First-principles data

Crystal	Symmetry	Theory	Remark	Result
NaAgCl₂	P4/mmm	PBE	-	direction-averaged optical dielectric constant 3.877; long-wavelength refractive index n∞ averaged over polarisation directions 1.969; signed birefringence (nε − nω) 0.005
In3GaSe2S2	P3m1	PBE+D3(BJ)	doubtful	direction-averaged optical dielectric constant 7.840; long-wavelength refractive index n∞ averaged over polarisation directions 2.800